Calculated properties

dissociation of adsorbed CH3CCH into adsorbed CH3CC and H on Ru(10-15) / harmonic transition-state theory on rev-vdW-DF2 (remark: this method missed its lab check on barriers) / log10 of the forward rate coefficient in s⁻¹ at 200 °C: 12.4 / log10 of the forward rate coefficient in s⁻¹ at 300 °C: 12.6 / log10 of the forward rate coefficient in s⁻¹ at 400 °C: 12.7 / log10 of the reverse rate constant in s⁻¹ at 300 °C, per site at unit coverages: 7.1 / log10 of the reactive sticking coefficient at 300 °C: 0.0
H transfer from adsorbed CH3OH to adsorbed acac, giving Hacac* + CH3O*, on Mo(321), Hacac: acetylacetone (enol), acac: acetylacetonate / harmonic transition-state theory on r2SCAN+rVV10//rev-vdW-DF2 (remark: the same calculation in rev-vdW-DF2 missed its lab check on barriers) / base-10 logarithm of the per-site forward rate constant in s⁻¹ at 200 °C and unit coverages: 8.3 / base-10 logarithm of the per-site forward rate constant in s⁻¹ at 300 °C and unit coverages: 9.0 / base-10 logarithm of the per-site forward rate constant in s⁻¹ at 400 °C and unit coverages: 9.5 / log10 of the reverse rate constant in s⁻¹ at 300 °C, per site at unit coverages: 4.6